Calculated properties

| Compound | System | Method | Result |
|---|---|---|---|
| gaseous CoCp(CO)(SMe2)⁻ | doublet, in loosely held pieces, anion of: carbonyl(cyclopentadienyl)(dimethyl sulfide)cobalt | ωB97X-D3(BJ) | shortest Co-C distance 1.689 Å; Co-S distance 4.656 Å |
| gaseous Co(vtms)(CO)2(NO)⁻ | doublet, anion of: dicarbonyl(nitrosyl)(vinyltrimethylsilane)cobalt | ωB97X-D3(BJ) | shortest Co-C distance (center to ligand) 1.771 Å; longest Co-C distance (center to ligand) 2.051 Å; Co-N distance 1.852 Å; C-Co-C angle 102 degrees; smallest C-Co-N angle 106 degrees; largest C-Co-N angle 120 degrees |
| gaseous Co(vtms)(CO)(NO)⁻ | doublet, anion of: carbonyl(nitrosyl)(vinyltrimethylsilane)cobalt | ωB97X-D3(BJ) | shortest Co-C distance (center to ligand) 1.751 Å; longest Co-C distance (center to ligand) 2.041 Å; Co-N distance 1.743 Å; C-Co-N angle 122 degrees; C-Co-vtms angle 108 degrees; N-Co-vtms angle 129 degrees |